Simulation summary

Within a learned potential (on structures that it relaxed and DFT didn't), sodium trifluoromanganate (NaMnF3) (P1) (ion: Na, by: vacancy, directions: 1) is found to have a migration barrier for Na by vacancies along the easiest path, by a learned potential of 0.78 eV.